Calculated properties

crystal & symmetry & functional & formation energy [eV/atom] \\
\hline
beryllium cadmium mercury selenide (BeCdHgSe$_{3}$) & Cm, No. 8 & PET-OMAD-S+D3(BJ) (machine-learned potential) & -0.43 \\
Al$_{6}$P$_{5}$Sb & P3m1, No. 156 & TPSS & -0.51 \\